An O atom (bonded to 1 In and 2 Zn; 2.53 Å from the defect) at interstitial H (charge +1; as a hydroxyl; nearest metals In at 2.6 Å, In at 2.6 Å, Zn at 3.7 Å, Zn at 3.7 Å and Zn at 3.8 Å) in amorphous InGaZnO4 of low density (4.75 g/cm³) was studied in HSE06 on r2SCAN geometries (remark: such values missed their lab check; a learned potential made the glass), where its C_Q(¹⁷O) equals 5.04 MHz.